DFT results

* AlCl3 on GaN(0001) with the top Ga atoms 75% NH2- and 25% NH3-covered, coverage 0.95 per nm², intact: RPBE-D3//r2SCAN+rVV10 (remark: not checked against measurements; the slab has an unscreened polarization field) adsorption energy (against half a free Al2Cl6 molecule) -1.16 eV
* unpassivated Si(111)-2×2 surface with silicon adatoms, reaction As2(g) → As2* (adsorption of a growth species), 1.54 nm² cell: r2SCAN+rVV10 (remark: not checked against measurements; a bond of the slab itself opens; includes a rearrangement of the surface) adsorption energy (negative if bound) -3.29 eV
* AlMe2Cl adsorbed on α-cristobalite SiO2(101) with 2.4 OSiMe3 and 2.4 OH per nm², coverage 0.61 per nm², intact: RPBE-D3//r2SCAN+rVV10 (remark: not checked against measurements; distant slab atoms move, so it may depend on the cell's size; one of several forms of this termination) adsorption energy (against half a free [AlMe2Cl]2 molecule) -0.28 eV
* one H2S molecule on free-standing monolayer h-BN with a triangular nine-atom hole (six B and three N) whose 9 rim atoms each carry one H: r2SCAN+rVV10 (remark: r2SCAN+rVV10 missed its lab check on the few such cases measured) adsorption energy (in its physisorption well, negative if bound) -0.340 eV, barrier to pass through the sheet from its physisorption well 0.33 eV
* free-standing graphene sheet with a six-atom vacancy (one ring), N substituted at its 6 edge sites and one H2O molecule on top: HSE06-D3(BJ) on r2SCAN+rVV10 geometries (remark: r2SCAN+rVV10 missed its lab check on the few such cases measured) adsorption energy (in its physisorption well, negative if bound) -0.530 eV